DFT results

## ordered WGe<sub>0.75</sub>Si<sub>1.25</sub> (Cm), zirconium-for-tungsten substitution (site 2 of 4), 1 in 12
GGA-PBEsol results
lattice constant a: 8.639 Å
lattice constant b: 3.247 Å
lattice constant c: 12.66 Å
mean distance from the doped site to its 10 nearest neighbours: 2.711 Å
change in volume per atom: 1.468 %

## Ag<sub>3</sub>AsS<sub>3</sub> (R3c), lead-for-arsenic substitution, 1 in 4
TPSS results
remark: doubtful: it includes the strain energy of another functional's geometry
substitution energy: -0.13 eV

## Al<sub>2</sub>MnCu (P4/mmm), (110) surface, 7.9 Å film
GGA-PBEsol results
magnetic moment: 0.62 μB per atom

## CsRbGeF<sub>6</sub> (F-43m), neutral cesium vacancy, 36-atom cell
GGA-PBEsol results
net spin moment of the cell: 1 μB
largest spin moment on one atom: 0.048 μB

## WO<sub>3</sub> (Pm-3m), fluorine-for-oxygen substitution, 1 in 24
GGA-PBEsol results
computed widest gap near the Fermi level: 0.266 eV
computed gap between filled and empty levels: 0.000 eV
experiment: undoped WO3 (P21/c): band gap = 2.8 eV (approximate)

## ZnIn<sub>2</sub>S<sub>4</sub>, 2D sheet
PW91 results
remark: doubtful
work function: 6.57 eV

## ε-Ag<sub>3</sub>Sn, (100) surface, 7.3 Å film
GGA-PBE results
surface energy: 0.60 J/m²

## ordered Mg<sub>0.4</sub>Cd<sub>0.2</sub>Hg<sub>0.4</sub>S<sub>0.4</sub>Te<sub>0.6</sub> (Cm), (010) surface, 8.7 Å film
r²SCAN results
electron affinity: 3.78 eV